Calculated properties

crystal; symmetry; case; functional; remark; principal ¹⁷O hyperfine value (smallest in size) [MHz]; principal ¹⁷O hyperfine value (middle in size) [MHz]; principal ¹⁷O hyperfine value (largest in size) [MHz]; core-polarization part of the isotropic ¹⁷O hyperfine coupling [MHz]
alpha-quartz silicon dioxide; -; V(O)-Al(Si), charge 0, spin 1/2, about C1 symmetry, nucleus: O with 1 Si at 1.60 Å and 1 Al at 1.69 Å, 3.93 Å from the atom with the most spin; HSE06; this charge is never the stable one; -11.8; -11.9; -18.7; 1.46
α-Al2O3; R-3c; C on Al's site next to a vacancy of O, charge 0, spin 1/2, about C1 symmetry, nucleus: O with 3 Al at 1.76 to 1.84 Å, 2.75 Å from the atom with the most spin; HSE06; this charge is never the stable one; -6.58; -6.90; -16.3; 2.19
ZnO (zinc(II) oxide); -; Co(Zn) defect, charge +1, spin 2, about Cs symmetry, nucleus: O with 4 Zn at 1.95 to 1.98 Å, 4.96 Å from the atom with the most spin, mean of 6 alike; HSE06; -; -0.09; -0.11; -0.75; 0.11
HfSiO4; I41/amd; interstitial H next to interstitial H, charge -1, spin 1/2, about C2 symmetry, nucleus: O with 1 Si at 1.70 Å and 2 Hf at 2.10 to 2.22 Å, 2.57 Å from the atom with the most spin, mean of 2 alike; HSE06; this charge is never the stable one; -11.5; -11.8; -20.8; 2.12
bixbyite indium sesquioxide; -; Oᵢ-Si(In), charge +2, spin 1/2, on the In site with 6 O at a mean 2.19 Å, about C1 symmetry, nucleus: O with 1 O at 1.32 Å and 3 In at 2.21 to 2.49 Å, 1.32 Å from the atom with the most spin; HSE06; -; 27.3; 31.5; -157; 50.1
monoclinic hafnium dioxide; #14; Ni(Hf) defect, charge -1, spin 1/2, about C1 symmetry, nucleus: O with 3 Hf at 2.13 to 2.30 Å and 1 Ni at 2.22 Å, 2.22 Å from the atom with the most spin; HSE06; the ground state is unsure; -5.05; -8.56; -9.50; -1.70
anatase TiO2; I41/amd; Cu on Ti's site, charge +1, spin 2, about Cs symmetry, nucleus: O with 1 Cu at 2.04 Å and 2 Ti at 2.08 to 2.15 Å, 2.04 Å from the atom with the most spin; HSE06; a lower, rearranged state exists; 1.06; 17.1; -81.6; 32.8
beta-gallia; -; V(O)-Mg(Ga), charge 0, spin 1/2, on the O site with 3 Ga at a mean 1.91 Å and the Ga site with 6 O at a mean 2.00 Å, about C1 symmetry, nucleus: O with 3 Ga at 1.84 to 1.95 Å, 1.85 Å from the atom with the most spin; HSE06; this charge is never the stable one; -40.1; -40.8; -71.8; 7.72
InGaZnO4; P2/m; Ir on Ga's site, Ga and Zn ordered in rows, charge +1, spin 1/2, about Cs symmetry, nucleus: O with 1 Ir at 1.89 Å, 2 Zn at 2.05 to 2.07 Å and 1 Ga at 2.23 Å, 1.89 Å from the atom with the most spin; HSE06; -; 6.16; 13.9; -53.9; 15.2